Simulation summary

When Mg8Pt2Ag in C2/m, monoclinic is calculated with r2SCAN, the formation energy per atom is -0.41 eV atom⁻¹. When GaCrF5 in Immm, orthorhombic is calculated with r2SCAN+U, the formation energy per atom is -2.79 eV atom⁻¹. We ran r2SCAN on Hf3NiPdAuAl3 in P-6, hexagonal and found that its formation energy per atom is -0.69 eV atom⁻¹. We ran r2SCAN on ScMg5Pd2 in Immm and found that its formation energy per atom is -0.34 eV atom⁻¹. When Rb2K6Au2O in P-31m, trigonal is calculated with r2SCAN, the formation energy per atom is -0.39 eV atom⁻¹. We ran r2SCAN on Ca2PtAuAl4 in Amm2 and found that its formation energy per atom is -0.78 eV atom⁻¹. When Sc4Rh2ZnGa in R-3m, rhombohedral is calculated with r2SCAN, the formation energy per atom is -0.76 eV atom⁻¹. We ran r2SCAN on CsMgZnF6 in Imma, orthorhombic and found that its formation energy per atom is -2.85 eV atom⁻¹. We ran r2SCAN+rVV10 on Rb2K3BaBr6 in C2/m, monoclinic and found that its formation energy per atom is -1.91 eV atom⁻¹. We ran r2SCAN+rVV10 on CsIn2I3 in C2/c, monoclinic and found that its formation energy per atom is -0.87 eV atom⁻¹. We ran r2SCAN on MgRh2Sn in Fm-3m, cubic and found that its formation energy per atom is -0.67 eV atom⁻¹. We ran r2SCAN+rVV10 on AgIn2Bi in R3m, rhombohedral and found that its formation energy per atom is 0.06 eV atom⁻¹. When SrCaHgPb in F-43m is calculated with r2SCAN, the formation energy per atom is -0.71 eV atom⁻¹. We ran r2SCAN on Ca3MgCu in P21/m and found that its formation energy per atom is -0.03 eV atom⁻¹. When Mg16MoAl12 in R3m is calculated with r2SCAN, the formation energy per atom is 0.01 eV atom⁻¹. We ran r2SCAN on YMgCu2Ge2 in P-3m1 and found that its formation energy per atom is -0.50 eV atom⁻¹. We ran r2SCAN on SrTiRhP2 in I-4m2, tetragonal and found that its formation energy per atom is -1.19 eV atom⁻¹. We ran r2SCAN on YZrGa4 in I-4m2, tetragonal and found that its formation energy per atom is -0.64 eV atom⁻¹. We ran r2SCAN on Ni7Sn8 in P2/m, monoclinic and found that its formation energy per atom is -0.18 eV atom⁻¹. When Y5Ir4Ag in P4/mmm, tetragonal is calculated with r2SCAN, the formation energy per atom is -0.78 eV atom⁻¹. We ran r2SCAN on ordered Zr0.5Ti0.5Co in Fm-3m, cubic and found that its formation energy per atom is -0.32 eV atom⁻¹. We ran r2SCAN on antiperovskite Sc3InB in Pm-3m, cubic and found that its formation energy per atom is -0.49 eV atom⁻¹. We ran r2SCAN+rVV10 on C28H24CoN18 in P-1, triclinic and found that its formation energy per atom is 0.06 eV atom⁻¹. We ran r2SCAN+rVV10 on Rb3K3Te4Se2 in P-62m, hexagonal and found that its formation energy per atom is -1.03 eV atom⁻¹. When usovite-type Ba2CaMnV2F14 is calculated with r2SCAN+U, the formation energy per atom is -3.66 eV atom⁻¹. When KTl2AgF8 in Pmmm, orthorhombic is calculated with r2SCAN, the formation energy per atom is -2.05 eV atom⁻¹. We ran r2SCAN+rVV10 on VMoSe4 in P-6m2, hexagonal and found that its formation energy per atom is -0.80 eV atom⁻¹. When Au4InSb3 in Cmmm, orthorhombic is calculated with r2SCAN, the formation energy per atom is -0.07 eV atom⁻¹. We ran r2SCAN on PaCoGeH in P-6m2, hexagonal and found that its formation energy per atom is -0.58 eV atom⁻¹. When Ni7RhPt2 in P-1 is calculated with r2SCAN, the formation energy per atom is -0.05 eV atom⁻¹. We ran r2SCAN+U on CuMgNiF6 in P42nm and found that its formation energy per atom is -2.64 eV atom⁻¹. When Y2RhAl in P21/m, monoclinic is calculated with r2SCAN, the formation energy per atom is -0.67 eV atom⁻¹.